{"compound": "orthorhombic Al6Co2IrRh2Ru", "space_group": "Pmm2, No. 25", "system": "ordered, space group Pmm2, 50% unlike pairs", "method": "HSE06", "remark": "doubtful: it includes the strain energy of another functional's geometry", "relative energy vs. the Pmm2 ordering with 33% heteroatomic pairs [meV/atom]": -4.375}